First-principles data

DFT-r2SCAN run on tetragonal LiSrMgAu2 in I-4m2 finished: R(450 nm) = 61 %, R(550 nm) = 76 %, R(633 nm) = 71 %, R(650 nm) = 69 %
DFT-r2SCAN run on orthorhombic Ti3GeC in Pnma finished: R(450 nm) = 45 %, R(550 nm) = 46 %, R(633 nm) = 48 %, R(650 nm) = 47 %
DFT-r2SCAN run on BaMg2AuIn in I4mm finished: R(450 nm) = 65 %, R(550 nm) = 61 %, R(633 nm) = 62 %, R(650 nm) = 61 %
DFT-r2SCAN run on rhombohedral Mg2Zr2Pd3 in R3m finished: R(450 nm) = 42 %, R(550 nm) = 51 %, R(633 nm) = 50 %, R(650 nm) = 50 %
DFT-r2SCAN run on tetragonal NiGaAl4 in I41/amd finished: R(450 nm) = 66 %, R(550 nm) = 52 %, R(633 nm) = 45 %, R(650 nm) = 43 %
DFT-r2SCAN run on monoclinic Au7Al5 in C2/m finished: R(450 nm) = 65 %, R(550 nm) = 67 %, R(633 nm) = 67 %, R(650 nm) = 67 %
DFT-r2SCAN run on orthorhombic V4Mo3Ru in Pmmm finished: R(450 nm) = 57 %, R(550 nm) = 60 %, R(633 nm) = 64 %, R(650 nm) = 64 %
DFT-r2SCAN run on monoclinic Mg2PtGe2 in C2/m finished: R(450 nm) = 52 %, R(550 nm) = 49 %, R(633 nm) = 49 %, R(650 nm) = 49 %
DFT-r2SCAN run on YCuGa3 in I-4m2 finished: R(450 nm) = 52 %, R(550 nm) = 52 %, R(633 nm) = 54 %, R(650 nm) = 55 %
DFT-r2SCAN run on hexagonal Ti4CuGaN2 in P-6m2 finished: R(450 nm) = 52 %, R(550 nm) = 50 %, R(633 nm) = 50 %, R(650 nm) = 50 %
DFT-r2SCAN run on La2Pd2Ga in Immm finished: R(450 nm) = 42 %, R(550 nm) = 55 %, R(633 nm) = 57 %, R(650 nm) = 57 %
DFT-r2SCAN run on tetragonal EuNi2Si2N in I4/mmm finished: R(450 nm) = 31 %, R(550 nm) = 34 %, R(633 nm) = 42 %, R(650 nm) = 45 %